Calculated properties

initially bare Mo(110), then modified (added F: 3.6 per nm²), recoil ejection of MoF from the surface, kick along the outward normal to the group MoF as a whole with ligands that it shared with its neighbours, which has 10 Mo-Mo and 2 F-Mo bonds to the surface and whose Mo lies 1.43 Å below the highest atom, 0.84 nm² cell at 0 K, one trajectory after a recoil of 9.093 eV; r2SCAN molecular dynamics; highest force resisting detachment of MoF from the surface: 3.68 eV/Å; upward displacement of the MoF at maximum restoring force: 0.81 angstrom; ejection angle from the surface normal as the MoF clears the surface: 25 deg; lateral kinetic energy of MoF as it clears the surface: 0.05 eV; internal kinetic energy of MoF at the moment of escape: 0.61 eV; slab kinetic energy as MoF clears the surface: 0.42 eV